DFT results

Q: What does r²SCAN ΔSCF on r²SCAN+rVV10 geometries give for a C atom (bonded to 3 H and Si; one of 3 alike) of intact adsorbed trimethyl(pyrrolidino)silane on clean Ru(0001) (areal coverage of 0.99 per square nanometer) (remark: its lab check passed, but had no case like this; the hole is probably overscreened in this small cell; a charge-transfer final state, so the main line may lie higher)?
A: The C 1s core-level binding energy relative to EF (calibrated against one experimental peak) is 285.13 eV.

Task: estimate the r²SCAN ΔSCF on r²SCAN+rVV10 geometries result for a C atom (in C2H7NSi; bonded to 3 H and N; one of 2 alike) of the adsorbed product of the step O-SiH(NMe2)2* + H → O-SiH(NMe2)* + HNMe2 (earlier: SiH(NMe2)3 binds at O-H and loses NMe2 as HNMe2) on α-cristobalite SiO₂(101) surface with 4.9 single silanol groups per nm² (areal coverage of 0.61 per square nanometer) (remark: its lab check passed, but had no case like this; the product may have lower forms).
Answer: C 1s core-level binding energy (CLBE, from the surface's pre-adsorption vacuum level, aligned to one measured peak) 291.35 eV

Q: What does r²SCAN ΔSCF on r²SCAN+rVV10 geometries give for a C atom (bonded to 2 H and 2 C; one of 2 alike) of intact adsorbed 3-hexyne on clean Mo(110) (areal coverage of 0.89 per square nanometer) (remark: its lab check passed, but had no case like this)?
A: The C 1s core-level binding energy relative to EF (calibrated against one experimental peak) is 284.88 eV.

Q: What does HSE06 ΔSCF on r²SCAN+rVV10 geometries give for a C atom (bonded to 3 H and N, and to Hf of the surface) of intact adsorbed HfCp(NMe2)3 on pristine monoclinic HfO₂(-111) (areal coverage of 0.76 per square nanometer) (remark: its lab check passed, but had no case like this)?
A: The C 1s core-level binding energy (CLBE, from the surface's pre-adsorption vacuum level, aligned to one measured peak) is 291.01 eV.

Task: estimate the PBEsol ΔSCF on r²SCAN+rVV10 geometries result for a C atom (bonded to 3 H and C; one of 2 alike) of intact adsorbed HNEt2 on bare Si(100), with buckled dimers (p(2×2)) (coverage 0.85 per nm²).
Answer: C 1s core-level binding energy (CLBE, from the surface's pre-adsorption vacuum level, aligned to one measured peak) 290.58 eV